| Compound | Space group | Method | Energy of formation [eV/atom] |
|---|---|---|---|
| CrPd$_{5}$Au$_{2}$ intermetallic | I4/mmm | r²SCAN | -0.12 |
| rubidium neptunium plutonium sulfide (Rb$_{2}$NpPu$_{2}$S$_{6}$) | C2/m | r²SCAN+rVV10 | -1.93 |
| TaV2Te6 | C2/m | r²SCAN+rVV10 | -0.45 |
| cesium rubidium strontium bromide (Cs$_{2}$RbSr$_{2}$Br$_{7}$) | I4/mmm | r²SCAN+rVV10 | -2.19 |
| thallium zinc plutonium chloride (TlZn$_{2}$PuCl$_{8}$) | R$\bar{3}$ | r²SCAN+U | -1.67 |
| Cm(CO$_{3}$)F | P$\bar{6}$2m | r²SCAN | -2.77 |
| LiPtGa2 | Fm-3m | r²SCAN | -0.65 |
| LiAc2RuO6 | C2/m | r²SCAN | -2.72 |
| CoCr3(PO4)6 | P1 | r²SCAN+U | -2.04 |
| francium iridium oxide (Fr$_{3}$Ir$_{2}$O$_{6}$) | R$\bar{3}$ | r²SCAN | -1.20 |
| calcium hafnium vanadium oxide (CaHfV$_{2}$O$_{8}$) | I$\bar{4}$m2 | r²SCAN | -3.07 |
| Rb$_{2}$PuI$_{4}$Br$_{2}$ | C2/m | r²SCAN+rVV10 | -1.56 |
| barium vanadium selenide (Ba$_{2}$VSe$_{4}$) | P2$_{1}$/m | r²SCAN+rVV10 | -1.74 |
| Mg$_{5}$Au$_{6}$Zn intermetallic | Immm | r²SCAN | -0.55 |
| AgLaP2Se6 | P-31c | r²SCAN+rVV10 | -0.66 |
| potassium copper iridium bromide (KCuIrBr$_{6}$) | C2 | r²SCAN+rVV10 | -0.70 |
| Ca$_{3}$P$_{3}$N$_{7}$ | P2/c | r²SCAN | -1.16 |
| CaNi$_{4}$Au$_{8}$ intermetallic | I4/mmm | r²SCAN | -0.16 |
| CaPd5Ga7 | Imm2 | r²SCAN | -0.58 |
| magnesium rhodium gallium boride (Mg$_{3}$Rh$_{3}$Ga$_{2}$B) | P$\bar{6}$2m | r²SCAN | -0.51 |
| Li$_{8}$Be$_{5}$(BO$_{3}$)$_{6}$ | P$\bar{1}$ | r²SCAN | -2.65 |
| Ba$_{6}$AsP$_{2}$O | P2$_{1}$/c | r²SCAN+rVV10 | -1.44 |
| Sr2Rh3Si | R-3m | r²SCAN | -0.56 |
| thallium chromium zirconium selenide (Tl$_{2}$CrZr$_{2}$Se$_{6}$) | C2/m | r²SCAN+rVV10 | -1.11 |